Computed values

MgBe2Te2Se (P3m1), interstitial H
functional: the study of a defect (r2SCAN+rVV10, against HSE06's band edges)
ΔH_f of the defect at E_F = E_VBM + E_g/2 in its most favorable growth limit: 1.25 eV